Computed values

| formula | symmetry | case | method | remark | result |
|---|---|---|---|---|---|
| Cd<sub>4</sub>SSe<sub>2</sub>Te | P-4m2 | - | PET-OMAD-S (machine-learned potential) | - | atomic volume 28.7 Å³ per atom |
| Fe7Al2 | P-3m1 | at 9 GPa | SCAN+rVV10 | - | calculated band gap 0.00 eV |
| BeAg2GeO4 | I-4 | - | MACE-MPA-0 (machine-learned potential) | - | second-order elastic constant C<sub>44</sub> 28.90 GPa; ν<sub>H</sub> 0.372; longitudinal sound velocity v<sub>l</sub> (polycrystalline) 4.868 km/s; polycrystalline transverse sound velocity 2.196 km/s; Debye temperature from elastic constants 319.4 K |
| Sr<sub>2</sub>CdBi<sub>2</sub> | Cmc2<sub>1</sub> | - | PET-OMat-S (machine-learned potential) | - | atomic volume 36.4 Å³ per atom |
| Sc3InO | Pm-3m | - | GGA-PBEsol | - | ν<sub>H</sub> 0.233; longitudinal sound velocity v<sub>l</sub> (polycrystalline) 6.229 km/s; polycrystalline transverse sound velocity 3.677 km/s; Debye temperature from elastic constants 472.1 K |
| K<sub>2</sub>Mg<sub>2</sub>PSb | P4mm | - | GGA-PBEsol | doubtful | ε(0) 12.5 |
| Li<sub>3</sub>TaTe<sub>4</sub> | P-43m | - | HSE | - | calculated lowest direct band-gap energy E<sub>dir</sub> 2.796 eV |
| PbSi<sub>6</sub>C | P-42m | - | GGA-PBEsol | - | heat of formation 0.39 eV atom⁻¹ |